When FeIr3 (Pm-3m, #221) (+1.5% uniaxial deformation along [110]) is calculated with DFT-r2SCAN, the magnetic moment is 0.0 μB/atom.
We ran DFT-PBEsol on Sc2Fe17 (R-3m, #166) (with the lattice vectors of Y2Fe17) and found that its magnetic moment is 1.7 μB/atom.
When Fe3CoPt2 (C2/m, #12) is calculated with DFT-r2SCAN, the magnetic moment is 2.0 μB/atom.
When L10 FeNi (P4/mmm) (at 4 GPa) is calculated with DFT (LDA), the magnetic moment is 1.5 μB/atom. As measured, Fe0.5Ni0.5 (alloy, Fm-3m) at ambient pressure has a saturation moment per atom of 1.56 μB (single crystal, 300 K, disordered, volume magnetization).
We ran TM on Ni2Cu (P2/m, #10) and found that its magnetic moment is 0.3 μB/atom.
We ran DFT-PBEsol on AlB2-type chromium diboride (biaxially strained by +3% in the (0001) plane, cell otherwise fixed) and found that its magnetic moment is 0.2 μB/atom.
We ran DFT (LDA) on Mn3PtPd2 (P4/mmm) (remark: not the ground state) and found that its magnetic moment is 2.2 μB/atom.
We ran rVV10 on TaNbVWTe8 (Cm, #8) ((100) plane strained biaxially by +3%) (remark: doubtful) and found that its magnetic moment is 0.1 μB/atom.
When Mn3Co4Si (I4/mmm) is calculated with DFT-PBEsol, the magnetic moment is 1.6 μB/atom.
We ran DFT (LDA) on Co5Ni2Si2Ge2 (P3m1) (+2% uniaxial strain along [11-20]) and found that its magnetic moment is 0.1 μB/atom.
When Ti2FeIrCo2Al2 (P-4m2) is calculated with MS-B86bl, the magnetic moment is 0.1 μB/atom.
When MoFeIr2 (Pmmm, #47) (with the lattice vectors of CrFeIr2) is calculated with DFT-r2SCAN, the magnetic moment is 0.7 μB/atom.
When MoCrPt6 (P4/mmm) (+1% biaxial strain in the (100) plane) is calculated with BEEF-vdW, the magnetic moment is 0.5 μB/atom.
We ran DFT (LDA) on Ti3MoRu3Co (P4mm, #99) ((100) plane strained biaxially by +2%) and found that its magnetic moment is 0.1 μB/atom.
We ran DFT-HSE06 on Mn3Al2Si (Cmmm, #65) (with the lattice vectors of Mn3Al2Ge) and found that its magnetic moment is 1.6 μB/atom.
When FeCu12In3 (P4/mmm, #123) is calculated with DFT-PBEsol, the magnetic moment is 0.1 μB/atom.